PET-MAD-S 1.6+D3(BJ) (machine-learned potential) predicts that CuScCl2Br2 (Cm) (remark: without LO-TO splitting) has a highest-frequency Γ mode without LO–TO splitting of 324 cm-1.
DFT-PBEsol predicts that hexagonal LiRuN (#186) has a unit-cell parameter a of 3.162 angstrom, a unit cell dimension c of 8.569 angstrom, a density of 5.462 g/cm^3, a nearest-neighbor distance averaged over all atoms of 2.055 angstrom, a d_min(Li–first shell) of 2.400 angstrom and a longest Li–neighbour distance in the first coordination sphere of 2.400 angstrom.
DFT-PBEsol gives Ca2ScNbO6 (P4/mmm) a calculated bandgap energy of 1.4 eV.
HSE06@PBE predicts that AlTaO4 (Cmmm) (+1% biaxial strain in the (100) plane) has a calculated bandgap energy of 3.8 eV.